Simulation summary

r2SCAN shifted to the HSE06 gap run on LiSc₅S₈ (F-43m, no. 216) finished: threshold energy for direct absorption of 10 per micrometer = 3.53 eV, linear absorption coefficient (direct transitions, 589 nm) = 0.00 per μm, maximum theoretical PV efficiency for a 0.5-micrometer-thick absorber (direct absorption only) = 3.2 %
r2SCAN shifted to the HSE06 gap run on Sr₂TiGeO₆ (Fm-3m, no. 225) finished: threshold energy for direct absorption of 10 per micrometer = 5.01 eV, linear absorption coefficient (direct transitions, 589 nm) = 0.00 per μm, maximum theoretical PV efficiency for a 0.5-micrometer-thick absorber (direct absorption only) = 0.0 %
r2SCAN shifted to the HSE06 gap run on Ca₆PtO₈ (Fm-3m, no. 225) finished: threshold energy for direct absorption of 10 per micrometer = 5.38 eV, linear absorption coefficient (direct transitions, 589 nm) = 0.00 per μm, maximum theoretical PV efficiency for a 0.5-micrometer-thick absorber (direct absorption only) = 0.0 %
r2SCAN shifted to the HSE06 gap run on HgZrF6 (Fm-3m) finished: threshold energy for direct absorption of 10 per micrometer = 6.59 eV, linear absorption coefficient (direct transitions, 589 nm) = 0.00 per μm, maximum theoretical PV efficiency for a 0.5-micrometer-thick absorber (direct absorption only) = 0.0 %